CsCuSe4 in P212121, No. 19 was studied in r2SCAN+rVV10, where its bulk modulus B equals 18 GPa.
Within r2SCAN, AlTi7N8 in P4/mmm, No. 123 is found to have a bulk modulus B of 293 GPa.
Measurements on GeTe (R3m) find a bulk modulus of 49.9 GPa. GeTe in P213, No. 198 was studied in r2SCAN+rVV10, where its bulk modulus B equals 23 GPa.
BeAs2 in C2/c, No. 15 was studied in r2SCAN, where its bulk modulus B equals 77 GPa.
Within r2SCAN+rVV10, InZrS3 in P-31m, No. 162 is found to have a bulk modulus B of 24 GPa.
Sc3CoRu3In in R-3m, No. 166 was studied in r2SCAN, where its bulk modulus B equals 143 GPa.
Within r2SCAN+rVV10, P2S3 in P2/c, No. 13 is found to have a bulk modulus B of 20 GPa.
CaPtAuRhO6 in P2/m was studied in r2SCAN, where its bulk modulus B equals 193 GPa.